Computed values

amorphous gallium zinc oxide with an atomic Ga:Zn ratio of 1:1, Zn atom (bonded to 4 O; 2.42 Å from the defect) at interstitial H (charge +1; as a hydroxyl; nearest metals Zn at 2.4 Å, Zn at 2.4 Å, Zn at 2.6 Å, Ga at 2.7 Å and Zn at 2.7 Å)
functional: HSE06 on r²SCAN geometries
remark: such values missed their lab check; a learned potential made the glass; includes a lasting rearrangement of the glass
quadrupole coupling C_Q of ⁶⁷Zn: 15.7 MHz